DFT results

1. Cu2PdGe (Fmmm): DFT-r2SCAN R at λ = 450 nm 47 %, R at λ = 550 nm 58 %, R at λ = 633 nm 65 %, R at λ = 650 nm 66 %
2. Ruddlesden-Popper Sr4Fe3O10: r²SCAN+U Sr 4d partial density of states at the Fermi level per eV per Sr atom 0.004, Fe 3d partial density of states at the Fermi level per eV per Fe atom 0.13, O 2p partial density of states at the Fermi level per eV per O atom 0.13
3. hexagonal LaNi4Ga6 (P-6m2): DFT-r2SCAN R at λ = 450 nm 47 %, R at λ = 550 nm 54 %, R at λ = 633 nm 63 %, R at λ = 650 nm 65 %
4. trigonal CaLaZn2Si2 (P-3m1): DFT-r2SCAN NN Zn–Si separation 2.42 Å, NN Ca–Si separation 3.23 Å, NN La–Zn separation 3.23 Å
5. TiFePt6 (P4/mmm): DFT-r2SCAN titanium electric field gradient (Vzz) -0.17 ×10²¹ V/m², Ti-site field-gradient asymmetry parameter 0.17, modulus of the titanium nuclear quadrupole coupling e²Qq/h 1.02 MHz, maximum titanium nuclear quadrupole resonance (NQR) frequency 0.217 MHz, iron electric field gradient (Vzz) 0.79 ×10²¹ V/m², Fe-site field-gradient asymmetry parameter 0.66
6. CaBePF (P4/nmm): r²SCAN shifted to the HSE06 gap refractive index at 589 nm (E ⊥ c) 2.77, nc(589 nm) 2.45
7. triclinic Y6RuCl10 (P-1): r²SCAN+rVV10 calculated minimum direct band gap 0.37 eV
8. hexagonal C9H14AgN5S3 (P6_3/m): r²SCAN+rVV10 hull distance 196 meV/atom, cohesive energy per atom 4.37 eV/atom, theoretical density 2.11 g cm⁻³
9. rhombohedral PaHSeCl (R3m): r²SCAN+rVV10 ħω_p 0.68 eV, rms electron group velocity at EF 0.93 ×10⁵ m/s, product of resistivity and mean free path 132 ×10⁻¹⁶ Ω m², lowest Drude plasma frequency 0.33 eV, maximum plasma energy ħω_p 0.79 eV, product of resistivity and electron mean free path along the most favourable axis 109 ×10⁻¹⁶ Ω m²
10. orthorhombic Fr(NH3)NH2 (Pnma): DFT-r2SCAN average Bader volume of Fr 40.1 Å3, average Bader volume of N 19.3 Å3, average Bader volume of H 4.3 Å3
11. monoclinic Sr8Au2N (C2/m): r²SCAN+rVV10 magnetization M 0.08 μ_B/atom
12. monoclinic Tl2CePuS4 (P2/m): r²SCAN+rVV10 NN Pu–S separation 2.81 Å, NN Ce–S separation 2.85 Å, NN Tl–S separation 3.22 Å
13. Ca8Mg (I4/mmm): DFT-r2SCAN ε2^inter(3 eV) 1.7, ε2^inter(5 eV) 3.1
14. triclinic C13H14N4O5 (P-1): r²SCAN+rVV10 shifted to the HSE06 gap refractive index extrapolated to infinite wavelength 1.90, electronic contribution to the dielectric constant 3.63, real part of the complex refractive index at 589 nm 2.05, long-wavelength birefringence 0.718, Δn(589 nm) 0.959, direct absorption edge (α = 1 μm⁻¹) 2.97 eV
15. orthorhombic Ti2Mn2Sn (Cmmm): DFT-r2SCAN DOS at EF 0.74 per eV per atom
16. tetragonal FeRh5Cu2 (I4/mmm): DFT-r2SCAN maximum sphere-projected spin moment 3.30 Bohr magnetons